First-principles data

When a defect pair of substitutional Pt and O in an interstitial position in Si-I (charge -1, spin 1/2, about Cs symmetry, nucleus: Si with 4 Si at 2.35 to 2.37 Å, 3.81 Å from the atom with the most spin, mean of 2 alike) is calculated with PBEsol on HSE06 geometries (remark: not a gapped ground state in this method; sensitive to the k-mesh; rough, as it's sensitive to the k-mesh; the isotropic part lacks core polarization), the isotropic HFCC of ²⁹Si is -20.2 MHz and the anisotropic HF interaction constant b for ²⁹Si (defined by A∥ = a + 2b) is -1.72 MHz. We ran DD-PBE0 on HSE06 geometries on a defect pair of O in an interstitial position and O in an interstitial position in β-Si₃N₄ (charge -1, spin 1/2, about C1 symmetry, nucleus: Si with 1 O at 1.59 Å and 3 N at 1.69 to 1.71 Å, 1.71 Å from the atom with the most spin) (remark: the isotropic part lacks core polarization) and found that its isotropic HFCC of ²⁹Si is 22.6 MHz and its anisotropic HF interaction constant b for ²⁹Si (defined by A∥ = a + 2b) is -1.93 MHz. We ran DD-PBE0 on HSE06 geometries on N in an interstitial position in 3C-SiC (3C polytype, charge +2, spin 1/2, about C2v symmetry, nucleus: Si with 4 C at 1.86 to 1.89 Å, 5.3 Å from the atom with the most spin, mean of 4 alike) (remark: the isotropic part lacks core polarization) and found that its isotropic HFCC of ²⁹Si is -5.97 MHz and its anisotropic HF interaction constant b for ²⁹Si (defined by A∥ = a + 2b) is -1.08 MHz. We ran PBEsol on HSE06 geometries on Cr replacing Si in alpha-quartz SiO₂ (charge -2, spin 2, about C2 symmetry, nucleus: Si with 4 O at 1.55 to 1.65 Å, 3.12 Å from the atom with the most spin, mean of 2 alike) (remark: the isotropic part lacks core polarization) and found that its isotropic HFCC of ²⁹Si is -4.41 MHz and its anisotropic HF interaction constant b for ²⁹Si (defined by A∥ = a + 2b) is -0.53 MHz. We ran PBEsol on HSE06 geometries on a Si vacancy in zinc-blende SiGe (an ordered alloy, charge -3, spin 1/2, about C2v symmetry, nucleus: Si with 4 Ge at 2.40 to 2.43 Å, 2.43 Å from the atom with the most spin, mean of 4 alike) (remark: the isotropic part lacks core polarization) and found that its isotropic HFCC of ²⁹Si is -5.50 MHz and its anisotropic HF interaction constant b for ²⁹Si (defined by A∥ = a + 2b) is -1.46 MHz. When Ti on Si's site in Si2N2O [Cmc21] (charge -2, spin 1, about C1 symmetry, nucleus: Si with 1 O at 1.64 Å and 3 N at 1.65 to 1.75 Å, 3.07 Å from the atom with the most spin) is calculated with PBEsol on HSE06 geometries (remark: this charge is never the stable one; the ground state is unsure; the isotropic part lacks core polarization), the isotropic HFCC of ²⁹Si is -34.2 MHz and the anisotropic HF interaction constant b for ²⁹Si (defined by A∥ = a + 2b) is -0.73 MHz.